Au at the Σ3 (111)[1-10] symmetric tilt grain boundary in fcc Cu, one solute atom per 0.66 nm²
functional: PBEsol
remark: the same calculation in r2SCAN missed its lab check
solute binding energy at the most stable site relative to a substitutional site in bulk Cu, negative if bound: 0.00 eV